DFT results

Formula & Space group & System & measured & Functional & Remark & Result \\
\hline
HfZrO$_{4}$ & I4$_{1}$/a, No. 88 & neutral V$_{\mathrm{Hf}}$, supercell size: 24 atoms & - & LDA & doubtful: the cell isn't fully relaxed & net magnetic moment of the simulation cell (spin only) 2.215 μB; largest local magnetic moment (spin contribution) 0.344 μB \\
Pd & - & (111) face, thickness t = 13.4 Å & - & LDA (VWN) & - & mean density of states in a window of roughly ±0.2 eV centred on E$_{F}$ 2.228 states/eV per atom \\
monoclinic InSe & C2/m, No. 12 & - & InSe (phase not stated): band gap 1.26 eV (bulk) & LDA & - & calculated bandgap 0.48 eV \\
Sc$_{3}$InAlN$_{5}$ & I4mm, No. 107 & (110) face, thickness t = 8.9 Å & - & PBEsol & - & average nearest-neighbour interatomic distance 2.113 Å; separation of the film's two opposite outermost atomic planes 6.959 Å; min. internuclear distance 1.974 Å \\